Computed values

Compound & Space group & Functional & Result \\
\hline
KMnSe₂ & #15 & GGA-PBEsol & density ρ 3.949 g cm⁻³; avg. NN distance rNN 2.593 Å; a 7.502 Å; b-axis length 10.88 Å; lattice parameter c 5.592 Å; angle between the a and c axes of the conventional cell 111.8 ° \\
TiReS₃Se & #156 & PBE+D3(BJ) & density ρ 6.286 g cm⁻³; avg. NN distance rNN 2.425 Å; a 3.279 Å; lattice parameter c 11.61 Å; mean bond length between the Ti site and its 6 nearest neighbours 2.420 Å \\
ScInS₂Te & #44 & GGA-PBE & density ρ 3.463 g cm⁻³; avg. NN distance rNN 2.541 Å; a 7.671 Å; b-axis length 7.887 Å; lattice parameter c 11.14 Å; mean bond length between the Sc site and its 4 nearest neighbours 2.551 Å \\
Hf3SnO8 & C2/m & r2SCAN meta-GGA & density ρ 8.761 g cm⁻³; avg. NN distance rNN 2.072 Å; a 9.615 Å; b-axis length 6.415 Å; lattice parameter c 4.807 Å; angle between the a and c axes of the conventional cell 90.33 ° \\